gas-phase dissociative ionization e⁻ + SiMe(NMe2)3 → Si(NMe2)3⁺ + CH3 + 2 e⁻
functional: B2GP-PLYP-D3(BJ)//ωB97X-D3(BJ)
remark: not checked against measurements
thermochemical threshold at 0 K: 8.66 eV

amorphous In-Ga-Zn oxide (In:Ga:Zn = 3:1:2), O atom (bonded to 3 In and 1 Zn; 2.90 Å from the defect) at interstitial H (charge -1; as a hydroxyl; nearest metals Zn at 2.4 Å, Zn at 2.4 Å, Zn at 2.6 Å, In at 2.6 Å and In at 2.7 Å)
functional: LAK on r2SCAN geometries
remark: such values missed their lab check; a learned potential made the glass; it may ionize in a larger cell; metals trap two of the electrons, and in HSE06 such forms are almost never as stable as charge +1
¹⁷O quadrupole coupling constant (C_Q): -0.73 MHz

gas-phase dissociative electron attachment e⁻ + Ta(NtBu)(NH2)2 → Ta(NtBu)(NH2) + NH2⁻
functional: r2SCAN-D4//ωB97X-D3(BJ)
remark: not checked against measurements
thermochemical threshold at 0 K: 4.01 eV

the aqueous cleavage of the Si-N bond of Si(NH2)(OH)2-NH2 (a cluster model of silicon nitride) by acid hydrolysis with H3O⁺, 3 further explicit waters, etchant at 1 mol/L, associative path
functional: r2SCAN-D4/SMD//B3LYP-D4
remark: this method missed its lab check; the change with temperature is unreliable; ωB97M-V's Si-N barriers are far below those from measured etch rates
log10 of the reaction rate per bond in 1/s from the Eyring equation at 80 °C with 1 M etchant: 8.3
log10 of the reaction rate per bond in 1/s from the Eyring equation at 160 °C with 1 M etchant: 9.4

clean AlAs(110) surface, reaction Si (adatom) + Al (top layer) → Si (top layer) + Al (adatom) (an adatom's exchange into the top layer), in-plane supercell area 1.36 nm²
functional: r2SCAN+rVV10
remark: a structure isn't fully relaxed
ZPE contribution to the activation energy: -0.02 eV

isolated GaN(10-10) slab of 4 cation planes built from the P6_3mc wurtzite phase, clean surface
functional: r2SCAN+rVV10
remark: not checked against measurements
relative polar displacement (film center/bulk, along P_bulk): 105 %
in-plane polar displacement of cations relative to anions at the film centre (magnitude): 0.674 Å
size of the out-of-plane polar shift between the cation and anion sublattices in the middle of the film: 0.000 Å

gas-phase reaction GaCl2(NHiPr) → GaCl2(NH2) + propene
functional: ωB97M(2)//PBE0-D3(BJ)
remark: not checked against measurements; the program warned about an electronic state
ΔH‡ (298 K), one step: 324.1 kJ/mol

amorphous InGaZnO_x (In/Ga/Zn molar ratio 1/4/1), O atom (neighbours Ga at 1.91 Å (which has 4 O), Ga at 2.16 Å (5 O), In at 2.21 Å (5 O), In at 2.23 Å (6 O); 3.27 Å from the defect) at an O vacancy (charge +1; the missing O was bonded to 1 In, 2 Ga and 1 Zn; nearest metals In at 2.1 Å, Ga at 2.4 Å, Zn at 2.6 Å, Ga at 2.8 Å and Zn at 3.2 Å)
functional: HSE06 on r2SCAN geometries
remark: not checked against measurements; a learned potential made the glass; this form is never the stable one in HSE06
A_iso(¹⁷O): -96.0 MHz
oxygen-17 principal hyperfine parameter A of smallest magnitude: -75.0 MHz
¹⁷O HFC tensor principal value of intermediate magnitude: -75.0 MHz
oxygen-17 principal hyperfine parameter A of largest magnitude: -137 MHz

surface reaction CH3CHC(O)CHCCHC(ads) + O(ads) → CH2CHC(O)CHCCHC(ads) + OH(ads) on Ru(0001)
functional: harmonic transition-state theory on rev-vdW-DF2
remark: this method missed its lab check on barriers
log10 of the forward rate constant in s⁻¹ at 200 °C, per site at unit coverages: -0.1
log10 of the forward rate constant in s⁻¹ at 300 °C, per site at unit coverages: 2.2
log10 of the forward rate constant in s⁻¹ at 400 °C, per site at unit coverages: 3.8
log10 of the reverse rate coefficient in s⁻¹ per surface site at 300 °C, for unit coverages of the reacting species: 3.5

c-boron nitride, F_i defect, charge -1, defect conc. 1E20 cm-3, w/o free-carrier scattering
functional: PBEsol (partly with r2SCAN force constants) + T-matrix and Boltzmann transport
remark: the same calculation in r2SCAN missed its lab check on dopants that give free carriers; the defect's scattering is probably a little low
mean phonon scattering rate at 3 THz due solely to defect-induced IFC changes: 0.50 ns⁻¹
mean phonon scattering rate at 4 THz due solely to defect-induced IFC changes: 1.7 ns⁻¹
mean phonon scattering rate at 6 THz due solely to defect-induced IFC changes: 9.5 ns⁻¹
mean phonon scattering rate at 8 THz due solely to defect-induced IFC changes: 34 ns⁻¹
mean phonon scattering rate at 12 THz due solely to defect-induced IFC changes: 280 ns⁻¹
mean phonon scattering rate at 16 THz due solely to defect-induced IFC changes: 200 ns⁻¹

cubic rhodium silicide (No. 198), isolated [110] wire in vacuum, 0.59 nm in diameter,, wire stoichiometry Rh7Si7, 14 atoms in the 1D unit cell
functional: RPBE on rescaled r2SCAN geometries
remark: this method missed its lab check on elements' work functions
WF: 4.40 eV

gas-phase reaction Ti(tBu)(OMe)3 → TiH(OMe)3 + Me2C=CH2
functional: ωB97M-V//PBE0-D3(BJ)
remark: not checked against measurements
ΔH‡ (298 K), one step: 154.6 kJ/mol
single-step barrier height in Gibbs free energy at 298 K and 1 bar: 157 kJ/mol
single-step barrier height in Gibbs free energy at 500 K and 1 bar: 158 kJ/mol
single-step barrier height in Gibbs free energy at 700 K and 1 bar: 157 kJ/mol

P21/c monoclinic phase of ZrO2 with Sc dopants on 3.12% of cation sites and Ta co-dopants on 3.12%, cell and ions relaxed to zero stress, single Zr30ScTaO64 SQS cell
functional: HSE
remark: not checked against measurements
computed bandgap energy (counting any defect levels): 5.15 eV

amorphous SiO2 surface at a coverage of 4.1 OH per nm², C atom (in a molecule with no bond to the surface; bonded to 2 H, C and Ru) of intact adsorbed RuCpEt(CO)2, areal coverage of 0.69 per square nanometer
functional: r2SCAN ΔSCF on r2SCAN+rVV10 geometries
remark: its lab check passed, but had no case like this; one small patch, and a learned potential made the glass; the surface is metastable, as it has a lower form
EB(C 1s) (adsorbate-free surface E_vac = 0, calibrated to one experimental line): 288.84 eV

aqueous cleavage of the Si-O bond of Si(OH)3-OSO2OH (a cluster model of SiO2 in sulfuric acid) by OH⁻, associative attack at 1 molar etchant, with 3 more water molecules included explicitly
functional: ωB97M-V/SMD//B3LYP-D4
remark: this method missed its lab check; the change with temperature is unreliable
Gibbs free energy barrier at 80 °C (largest rise from the reactants or any preceding minimum): 42.7 kJ/mol
log10 of the reaction rate per bond in 1/s from the Eyring equation at 80 °C with 1 M etchant: 6.6

monoclinic Li4Ba3Sn8 (No. 12), crystal structure from r²SCAN, cell edges b, c, a in order of increasing length
functional: PBEsol + Boltzmann transport with a constant mean free path
remark: the same calculation in r2SCAN missed its lab check; a component's sign depends on the scattering that is assumed; so anisotropic that a polycrystal's value can lie far from the mean
ordinary Hall coefficient R0 in the weak-field limit at 295 K, averaged over directions (negative for electron-like carriers): -21.3 ×10⁻¹⁰ m³/C